Computed values

underdense amorphous InGaZnO4 of density 5.24 g/cm³, O atom (bonded to 2 In and 2 Zn; to 2 In and 1 Zn without the defect; 2.37 Å from the defect) at interstitial H (charge -1; as H on metal; nearest metals In at 1.8 Å, In at 1.9 Å, Zn at 2.6 Å, Ga at 2.8 Å and In at 3.4 Å) / r2SCAN (remark: such values missed their lab check; a learned potential made the glass; usually not the lowest form at this charge; includes a lasting rearrangement of the glass) / ¹⁷O quadrupole coupling C_Q (eQV_zz/h) -2.38 MHz / EFG asymmetry parameter η 0.86